{"formula": "AlGa2In2N5", "sg": "Imm2", "xc": "DFT-LDA", "direction-averaged hole mass mh (harmonic mean) [m0]": 0.873}
{"formula": "Ga3Ca", "sg": "Pm-3m", "xc": "GGA-PBEsol", "enthalpy of formation [eV/atom]": -0.3}
{"formula": "Bi2YLa", "sg": "C2/m", "xc": "HISS", "electronic DOS in a window of about ±0.4 eV centered on the Fermi energy [states/eV per atom]": 0.086}
{"formula": "AlGaTe3", "sg": "Cmc21", "xc": "MACE-MPA-0+D3(BJ) (machine-learned potential)", "average volume per atom [Å^3/atom]": 28}